With HISS, we obtain for the (110) surface of Y5CuGa4 in P4/mmm (7.4 Å film) (remark: doubtful: it includes the strain energy of another functional's geometry) a surface energy of 1.11 J/m². With r2SCAN, we obtain for the (001) surface of marcasite-type NiSe2 in Pnnm (9.1 Å film) a surface energy of 0.52 J/m². With PET-OMAD-S (machine-learned potential), we obtain for a tetragonal TaRu2Ge(100) slab in I4/mmm (d_slab = 8.3 Å) a surface energy of 2.23 J/m². With r2SCAN, we obtain for a rhombohedral Mg2Pd3Sn2(11-20) slab in R3m (d_slab = 6.7 Å) a surface energy of 1.02 J/m².